Calculated properties

Within PET-OMat-S (machine-learned potential), ordered LiMg₀.₅Hg₀.₅N (R3m) is found to have a formation energy of -0.17 eV/atom. ZrNiAuSi2 (I-4m2) was studied in TM, where its formation energy equals -0.63 eV/atom. A15 Nb₃Sb was studied in TPSS, where its density of states within about 0.2 eV of the Fermi level equals 0.543 states/eV per atom. Within DFT (r2SCAN), Au8SiGe3S12 (P1) (on the lattice of Ag8SiGe3S12) (remark: doubtful) is found to have an electron effective mass of 0.78 m_e.